Simulation summary

At the r2SCAN+rVV10 with HSE06 band edges level, substitutional fluorine on the sulfur site (F_{S}) in trigonal MoS₄W (P3̄m1, no. 164) (2d position, fractional coordinates 1/3, 2/3, 0.31, growth conditions that best promote this defect) shows a defect formation enthalpy with the Fermi energy at midgap of 1.41 eV.

At the HSE level, substitutional carbon on the nitrogen site (C_{N}) in hexagonal Ca₆GaN₅ (P6₃/mcm, no. 193) (6g (0.7, 0, 0.25)) shows a donor level (+/0) above Ev of 0.38 eV, a donor ionization energy (+/0) of 1.25 eV, an acceptor ionization energy (0/-) of 1.43 eV and an acceptor level (0/-) below Ec of 0.20 eV.

According to r2SCAN with HSE06 band edges, Er on Tb's site in Tb3ONSe2 (C2/m) (site 4i at 0.39 0 0.06) (remark: 4f levels left out) has a donor level (+/0) above Ev of 0.00 eV and a donor ionization energy (+/0) of 2.93 eV.

According to r2SCAN+rVV10, trigonal Cu₃Sr₂ (P3̄m1, no. 164) has a formation energy of -0.04 eV atom⁻¹.

At the HSE level, the (010) monoclinic NdP₂S₇Tl surface (P2₁/c, no. 14) (outermost layer S, subsurface TlS, from the bulk band edges) (remark: 4f levels left out) shows an electron affinity of 3.04 eV.

At the HSE level, the (001) tetragonal Cd₂CuInS₄ surface (I4̄2m, no. 121) (outermost layer half a layer of Cd, subsurface 2 S, from the bulk band edges) shows an electron affinity of 3.92 eV.

At the HSE level, a carbon vacancy (V_{C}) in orthorhombic CCsNSe (Pnma, no. 62) shows a donor level (+/0) above Ev of 0.78 eV, a donor ionization energy (+/0) of 4.15 eV, an acceptor ionization energy (0/-) of 3.10 eV, an acceptor level (0/-) below Ec of 1.83 eV, a double acceptor level (-/2-) above Ev of 3.95 eV and a double acceptor level (-/2-) below Ec of 0.98 eV.

At the r2SCAN with HSE06 band edges level, Si on Ga's site in GaAl3N4 (Pmn21) (in the growth that favours it most) shows a formation energy in the +1 charge state with the Fermi level at the valence band maximum of -2.59 eV and a formation energy in the 0 charge state with the Fermi level at the valence band maximum of 2.32 eV.

According to HSE, a defect pair of substitutional beryllium on the gallium site and substitutional magnesium on the gallium site (Be_{Ga}–Mg_{Ga}) in wurtzite GaN (P6₃mc, no. 186) (remark: the host may rearrange around Be_Ga–Mg_Ga(+1); shallow levels aren't counted) has a highest thermodynamically stable charge state of 1 e.

According to r2SCAN+rVV10 with HSE06 band edges, a native selenium interstitial (Seᵢ) in monoclinic B₂BaSe₄ (Cc, no. 9) (under the most favorable growth conditions for the defect) has a defect formation enthalpy with the Fermi energy at midgap of 0.87 eV.

At the HSE level, substitutional tantalum on the cadmium site (Ta_{Cd}) in wurtzite CdSe (P6₃mc, no. 186) (remark: further charges may be stable) shows a triple donor level (3+/2+) above Ev of 0.67 eV, a triple donor level (3+/2+) below Ec of 0.91 eV, a double donor level (2+/+) above Ev of 1.08 eV and a double donor level (2+/+) below Ec of 0.51 eV.

At the r²SCAN level, the (110) surface of Li4SeO5 (C2/c) (ending in Li over O) shows a γ_surf of 0.90 J m-2.

According to HSE, selenium on the indium site (Se_{In}) in orthorhombic BaIn₂Se₄ (Fddd, no. 70) (32h position, fractional coordinates 0.09, 0.3, 0.25) (remark: further charges may be stable) has an acceptor ionization energy (0/-) of 1.22 eV, an acceptor level (0/-) below Ec of 1.45 eV, a transition level (-/3-) above Ev of 2.42 eV and a transition level (-/3-) below Ec of 0.26 eV.

According to HSE, Ce on Sr's site in Sr3InRhO6 (R-3c) (remark: further charges may be stable) has a double donor level (2+/+) above Ev of 0.49 eV, a double donor level (2+/+) below Ec of 2.83 eV, a donor level (+/0) above Ev of 2.79 eV and a donor ionization energy (+/0) of 0.53 eV.

At the r²SCAN level, a defect pair of substitutional germanium on the aluminum site and substitutional zirconium on the aluminum site (Ge_{Al}–Zr_{Al}) in α-Al₂O₃ (R3̄c, no. 167) shows a transition level (2+/0) above Ev of 3.86 eV, an acceptor ionization energy (0/-) of 5.86 eV and a double acceptor level (-/2-) above Ev of 6.23 eV.

According to r²SCAN, a self-trapped hole polaron in triclinic B₂H₁₀LiN₂Na (P1̄, no. 2) has a trapping energy of 1.13 eV, an energy level above the valence band maximum of 2.56 eV and a distortion energy E_dist of 1.43 eV.